Pd2ZnIn [#225], (1 1 0) slab, 4.4 Å slab by r2SCAN → average nearest-neighbor distance ⟨dNN⟩ 2.643 Å, vertical distance between the film's topmost and bottommost nuclei 2.777 Å, shortest interatomic distance 2.593 Å
L12 Pt3Sn [Pm-3m], (311) surface, 3.6 Å film by r2SCAN → average nearest-neighbor distance ⟨dNN⟩ 2.650 Å, vertical distance between the film's topmost and bottommost nuclei 3.119 Å, shortest interatomic distance 2.600 Å
Bi2Se3 [R-3c], (0001) surface, 6.5 Å film by HSE06 → average nearest-neighbor distance ⟨dNN⟩ 2.751 Å, vertical distance between the film's topmost and bottommost nuclei 4.925 Å, shortest interatomic distance 2.697 Å
Ni6In2N [#225], (1 1 1) slab, 4.3 Å slab by r2SCAN → average nearest-neighbor distance ⟨dNN⟩ 2.076 Å, vertical distance between the film's topmost and bottommost nuclei 2.953 Å, shortest interatomic distance 1.891 Å